DFT results

DFT-r2SCAN gives Ti4TaN4 (I4/m) (remark: with spin-orbit coupling) an energy relative to the most stable decomposition products of 42 meV/atom.
DFT-r2SCAN predicts that Sc8C3N (R-3m) has an energy relative to the most stable decomposition products of 2 meV/atom and a total DOS at the Fermi energy of 0.44 per eV per atom.
DFT-r2SCAN gives Y2AuAl (Amm2) (remark: with spin-orbit coupling) an energy relative to the most stable decomposition products of 32 meV/atom.
r²SCAN+rVV10 gives CdAlBiTe (R3m) (remark: with spin-orbit coupling) an energy relative to the most stable decomposition products of 31 meV/atom.